First-principles data

| formula | space group | method | result |
|---|---|---|---|
| Ba3(BO3)2 | Pnnm | DFT-r2SCAN | elastic stiffness constant C44 5.6 GPa; elastic stiffness constant C55 27.2 GPa; elastic stiffness constant C66 30.0 GPa |
| AlZrRu2 | #225 | DFT-r2SCAN | shear modulus μ 84.3 GPa; Young's modulus of elasticity 222 GPa; lateral contraction ratio ν 0.32; crystal density 8.69 g cm⁻³; bulk modulus (K) 203 GPa; A^U 0.08 |
| Zn5PtCa2 | #63 | DFT-r2SCAN | avg. Bader charge (Ca) 1.41 e; avg. Bader charge (Pt) -1.51 e; avg. Bader charge (Zn) -0.26 e |
| ScRuIrIn | Pmmm | DFT-r2SCAN | mean atomic volume 16.4 A^3/atom |
| InAu3Ag12 | #123 | DFT-r2SCAN | DOS at the Fermi level 0.26 per eV per atom |
| C2H2BrN3 | #61 | r2SCAN+rVV10 shifted to the HSE06 gap | refractive index in the long-wavelength limit 1.74; electronic contribution to the dielectric constant 3.02; 589 nm refractive index 1.76; optical birefringence (λ → ∞) 0.207; optical birefringence at 589 nm 0.222; Abbe coefficient 41 |
| CaMn2P4O14 | #1 | r2SCAN+U shifted to the HSE06 gap | real part of the refractive index at 589 nm with the electric field 43° off the a axis 1.58; principal refractive index at 589 nm (axis inclined 55° to c) 1.67; RI at 589 nm (vibration direction 24° from b) 1.73 |
| Bi2Ba2O5 | #14 | DFT-r2SCAN | effective mass of electrons along the ab-plane normal 0.45 m0; electron effective mass along [100] 0.77 m0; conduction-band effective mass along b 0.77 m0 |